amorphous Ru$_{46}$W$_{28}$N$_{26}$ with one Ru atom replaced by Re, sample mean, one value per site | r²SCAN (remark: not checked against measurements; a learned potential made the glass; only 2 sites gave a value; sites were chosen for an easy hop of the host's atom) | attractive interaction energy with a neighbouring Ru vacancy (negative if repulsive) -0.02 eV | jump barrier into an adjacent ruthenium vacancy 1.29 eV | ΔQ relative to Ru self-diffusion (ΔE$_m$ − E$_b$, vacancy mechanism, E$_b$ > 0 for attraction) 0.42 eV